Compound, Space group, Method, Result
Sc4Te4Se, C2/m, r²SCAN+rVV10, elastic tensor component C44 33.6 GPa; elastic tensor component C55 38.7 GPa; elastic tensor component C66 46.5 GPa; elastic tensor component C15 -1.0 GPa; elastic tensor component C25 -7.7 GPa; elastic tensor component C35 14.7 GPa
Hg3S2I2, Imma, r²SCAN+rVV10, bulk modulus K 23 GPa